{"formula": "HgBe3Se4", "sg": "P-43m", "xc": "r2SCAN meta-GGA", "E_f [eV atom⁻¹]": -0.68}
{"formula": "PbCoFeCr", "sg": "No. 216", "xc": "DFT-LDA", "E_f [eV atom⁻¹]": 0.46}
{"formula": "Zn3IrSc4", "sg": "No. 123", "xc": "rev-vdW-DF2", "remark": "doubtful: it includes the strain energy of another functional's geometry", "E_f [eV atom⁻¹]": -0.59}
{"formula": "Tl3InP2Bi2", "sg": "No. 5", "xc": "HSE06 hybrid DFT", "E_f [eV atom⁻¹]": 0.11}
{"formula": "SrBa2S3", "sg": "No. 164", "xc": "DFT-LDA", "E_f [eV atom⁻¹]": -2.41}
{"formula": "ordered Rb0.5Na0.5MgP", "sg": "No. 99", "xc": "WC", "remark": "doubtful: it includes the strain energy of another functional's geometry", "E_f [eV atom⁻¹]": -0.62}
{"formula": "Sb2B3P4As", "sg": "R3m", "xc": "r2SCAN meta-GGA", "E_f [eV atom⁻¹]": 0.10}
{"formula": "Ga3AlAs3Sb", "sg": "R3m", "xc": "PET-OMat-S+D3(BJ) (machine-learned potential)", "E_f [eV atom⁻¹]": -0.24}
{"formula": "Sn2Si2CGe3", "sg": "Amm2", "xc": "DFT-LDA", "remark": "doubtful: it includes the strain energy of another functional's geometry", "E_f [eV atom⁻¹]": 0.38}
{"formula": "Ge7S2SeTe4", "sg": "No. 160", "xc": "r2SCAN meta-GGA", "E_f [eV atom⁻¹]": -0.06}
{"formula": "CsLi2Cl2I", "sg": "P21/m", "xc": "r2SCAN meta-GGA", "E_f [eV atom⁻¹]": -1.96}
{"formula": "ZnBe2PbSe4", "sg": "No. 6", "xc": "PET-MAD-S 1.6 (machine-learned potential)", "E_f [eV atom⁻¹]": -0.67}
{"formula": "CaAg2GaS4", "sg": "I-42m", "xc": "WC", "remark": "doubtful: it includes the strain energy of another functional's geometry", "E_f [eV atom⁻¹]": -0.77}
{"formula": "Li3PO4", "sg": "No. 121", "expt.": "Li3PO4 (lithiophosphatite): formation enthalpy = -2092 kJ/mol (298 K)", "xc": "MS2", "E_f [eV atom⁻¹]": -2.53}
{"formula": "Ru3Hf2Zr", "sg": "No. 123", "xc": "DFT (PBEsol)", "E_f [eV atom⁻¹]": -0.72}
{"formula": "TlIrZrMg", "sg": "No. 216", "xc": "DFT-LDA", "E_f [eV atom⁻¹]": -0.34}